We ran DFT (PBEsol) on Ru2ZnAl3 (space group Cmmm) and found that its volume is 13 Å³/atom. When Ag2TiSeTe2 (space group Cmc21) is calculated with r2SCAN meta-GGA, the density is 5.636 g/cm³, the mean distance to the nearest neighbour is 2.580 Å, the lattice constant a is 13.07 Å, the lattice constant b is 7.387 Å, the lattice constant c is 7.296 Å and the mean distance from the Ti site to its 4 nearest neighbours is 2.527 Å. When Pt4Sb (space group I4/m) is calculated with DFT (PBEsol), the computed band gap is 0.0 eV. When Al2GaN3 (space group Imm2) ((001) plane strained biaxially by +1%) is calculated with r2SCAN meta-GGA, the longest distance from N to its first shell of neighbours is 1.967 Å and the strain normal to the (001) plane is -1.078 %. When BiNO2F6 (space group Cmmm) (at 1.5 GPa) is calculated with rSCAN, the computed smallest direct gap is 3.963 eV. When InGaB2P3Sb (space group Cm) is calculated with DFT (PBEsol), the density of states within about 0.2 eV of the Fermi level is 0.193 states/eV per atom. When Al3In2N4Sb (space group Cm) is calculated with DFT (PBEsol), the lowest optical phonon at the zone centre (negative if imaginary) is 49.17 cm⁻¹. We ran HISS on MgYSn2 (space group P4/mmm) and found that its elastic Debye temperature is 232.3 K. We ran PET-MAD-S 1.6 (machine-learned potential) on GaInCu2O4 (space group P-6m2) and found that its shear modulus (Hill average) is 47.29 GPa, its Young's modulus (Hill average) is 128.4 GPa, its elastic constant C11 is 197.0 GPa, its elastic constant C12 is 92.81 GPa, its elastic constant C13 is 108.4 GPa and its elastic constant C33 is 417.5 GPa. We ran r2SCAN meta-GGA on Sr6SbAs2Br3 (space group C2/m) and found that its static dielectric constant is 12. When HfTiZr4N6 (space group P3m1) is calculated with DFT (PBEsol), the formation energy is -1.9 eV/atom. When HfCa6S8 (space group Fm-3m) is calculated with DFT-LDA, the formation energy is -2.2 eV/atom. We ran r2SCAN meta-GGA on Ca2LaY (space group P4mm) and found that its lattice constant a is 3.830 Å, its lattice constant c is 10.67 Å, its density is 3.268 g/cm³ and its mean distance to the nearest neighbour is 3.687 Å. We ran r2SCAN meta-GGA on Ag2Ni5 (space group I4/mmm) and found that its net magnetic moment is 0.5 μB/atom. We ran r2SCAN meta-GGA on NaS2F2 (space group C2/m) and found that its mean distance from the S site to its first shell of neighbours is 1.860 Å. We ran HSE06 hybrid DFT on indium monotelluride-II (-2% [111] uniaxial strain) (remark: without LO-TO splitting) and found that its highest zone-center phonon frequency is 83 cm-1. We ran r2SCAN meta-GGA on InFe (space group P4/mmm) (remark: doubtful: it relaxed to a cell whose proportions differ from the given one's by over 8%) and found that its lowest optical phonon at the zone centre (negative if imaginary) is 154.2 cm⁻¹. We ran DFT (PBEsol) on Na2RbTeF (space group P4/mmm) and found that its lowest optical phonon at the zone centre (negative if imaginary) is -33.99 cm⁻¹. We ran MACE-MPA-0 (machine-learned potential) on AlBi3O (space group Pm-3m) and found that its longitudinal speed of sound in a polycrystal is 3.162 km/s, its transverse speed of sound in a polycrystal is 1.028 km/s and its elastic Debye temperature is 117.6 K. When AlMgZr2 (space group Cmmm) is calculated with MS-PBEl (remark: doubtful), the mean Fermi velocity is 3.112 10⁵ m/s. We ran DFT-LDA on SnIn2Ag (space group P4mm) and found that its computed band gap is 0.0 eV. We ran r2SCAN meta-GGA on Sn2Si3 (space group Imm2) and found that its volume is 26 Å³/atom. When Pb4Zn2SnTe7 (space group R3m) (on the lattice of Pb4Cd2SnTe7) is calculated with r2SCAN meta-GGA (remark: doubtful: this method may have relaxed the cell to another structure than the given one), the computed band gap is 0.2 eV. When Mn2MgO3 (space group C2/m) is calculated with PET-OMat-S (machine-learned potential) (remark: doubtful), the volume is 11 Å³/atom. When PbSn2Si (space group I-42d) is calculated with PET-OMat-S (machine-learned potential), the formation energy is 0.2 eV/atom. When K2RbCsOI2 (space group I4mm) is calculated with SCAN+rVV10, the volume is 38 Å³/atom. We ran DFT (PBEsol) on WMoRu2 (space group P4/mmm) and found that its volume is 14 Å³/atom. We ran r2SCAN meta-GGA on T′-phase lanthanum cuprate ((001) plane strained biaxially by -2%) and found that its strain normal to the (001) plane is 1.369 %. When NaZnAsO4 (sodium zinc arsenate) (space group I-4) is calculated with HSE06+BSE, the binding energy of the lowest direct exciton is 0.881 eV, the energy of the lowest bright exciton is 4.351 eV and the refractive index at 589 nm with excitons is 1.748. When La2GaAl2Ge (space group P-6m2) is calculated with HSEsol+SOC, the density of states within about 0.2 eV of the Fermi level is 0.371 states/eV per atom. When Mg4HgS2Se3 (space group R3m) is calculated with AM05, the computed smallest direct gap is 0.974 eV. When Ca2SiSe4 (space group Ama2) is calculated with DFT (PBEsol), the bulk modulus is 36 GPa.